Simulation summary

* Y2Te3 (space group Fddd): r2SCAN+rVV10 ρ 5.38 g/cc, energy above the lowest-energy combination of other phases -86 meV atom⁻¹, cohesive energy 4.92 eV per atom